Simulation summary

PBEsol gives a neutral Se antisite on the Si site (Se_Si) in tetragonal Se1 Si1 Th1 (space group I4/mmm) (30-atom supercell, referenced to the pure elements) (remark: doubtful) a defect formation enthalpy ΔHf of -1.42 eV.
HSE06 predicts that a neutral Cu interstitial (Cu_i) in trigonal Ba1 I1 O6 Tl1 (space group P312) (27-atom supercell, referenced to the pure elements) (remark: doubtful: a label or description may not fit the structure that was computed) has a defect formation enthalpy ΔHf of 0.64 eV.
r2SCAN+D3(BJ)-ATM gives a neutral Sn vacancy (site 3 of 3) in Ag6Sn5 (space group C2/c) (44-atom cell, Sn-rich) (remark: doubtful: it includes the strain energy of another functional's geometry) a defect formation enthalpy ΔHf of 0.91 eV.
HSE06 gives the neutral Cl vacancy (V_Cl) (next to 1 Mg and 2 Mn) in monoclinic Cl6 Mg1 Mn2 (space group C2/m) (36-atom supercell, referenced to the pure elements) (remark: not the ground state; doubtful: it includes the strain energy of another functional's geometry) a defect formation enthalpy ΔHf of 4.88 eV.